Simulation summary

ωB97X-D3(BJ) gives gaseous CuCp(C2H4)⁺ (doublet, cation of: (cyclopentadienyl)(ethylene)copper) a Hirshfeld partial charge on copper of 0.52 e, a total Hirshfeld charge of the cyclopentadienyl group of 0.30 e, a net Hirshfeld charge on the ethylene ligand of 0.18 e, a Hirshfeld spin population on the Cu atom of 0.20, a Hirshfeld spin population of the cyclopentadienyl (Cp) group of 0.79 and a Hirshfeld spin population on the ethylene ligand of 0.01.
ωB97X-D3(BJ) predicts that gaseous Cu(OMe)2⁺ (triplet, cation of: dimethoxocopper) (remark: a ground state's spin is unsure) has a Hirshfeld partial charge on copper of 0.61 e, a Hirshfeld charge on each methoxy ligand of 0.20 e, a Hirshfeld spin population on the Cu atom of 0.26 and a sum of Hirshfeld atomic spin populations within each methoxy group of 0.87.
ωB97X-D3(BJ) predicts that gaseous Cu(acac)(CO)⁻ (doublet, anion of: (acetylacetonato)(carbonyl)copper) (remark: the ion is at best metastable) has a Hirshfeld partial charge on copper of 0.23 e, a total Hirshfeld charge of the acac fragment of -0.63 e, a Hirshfeld (stockholder) charge of bound CO of -0.59 e, a Hirshfeld spin population on the Cu atom of 0.22, a Hirshfeld spin population on the acetylacetonato ligand of 0.03 and a Hirshfeld spin population of the CO ligand of 0.75.
ωB97X-D3(BJ) gives gaseous Cu(vtms)⁻ (singlet, in loosely held pieces, anion of: (vinyltrimethylsilane)copper) a Hirshfeld partial charge on copper of -0.80 e.
ωB97X-D3(BJ) predicts that gaseous Cu(acac)⁻ (doublet, anion of: (acetylacetonato)copper) has a Hirshfeld partial charge on copper of -0.31 e, a total Hirshfeld charge of the acac fragment of -0.69 e, a Hirshfeld spin population on the Cu atom of 0.92 and a Hirshfeld spin population on the acetylacetonato ligand of 0.07.
ωB97X-D3(BJ) predicts that gaseous CuCp(OH)⁺ (triplet, cation of: (cyclopentadienyl)(hydroxo)copper) has a Hirshfeld partial charge on copper of 0.65 e, a total Hirshfeld charge of the cyclopentadienyl group of 0.47 e, an OH group charge (Hirshfeld) of -0.12 e, a Hirshfeld spin population on the Cu atom of 0.56, a Hirshfeld spin population of the cyclopentadienyl (Cp) group of 0.98 and a Hirshfeld ρs(OH ligand) of 0.46.
ωB97X-D3(BJ) gives gaseous CuCp(NMe3)⁻ (doublet, in loosely held pieces, anion of: (cyclopentadienyl)(trimethylamine)copper) (remark: the ion is at best metastable) a Hirshfeld partial charge on copper of -0.21 e and a Hirshfeld spin population on the Cu atom of 0.89.
ωB97X-D3(BJ) gives gaseous CuCl(C2Me2)⁻ (doublet, anion of: (2-butyne)chlorocopper) a Hirshfeld partial charge on copper of 0.17 e, a Hirshfeld partial charge on chlorine of -0.57 e, a Hirshfeld charge on the 2-butyne ligand of -0.60 e, a Hirshfeld spin population on the Cu atom of 0.08, a Hirshfeld spin population on the Cl atom of 0.01 and a Hirshfeld spin population on the 2-butyne ligand of 0.91.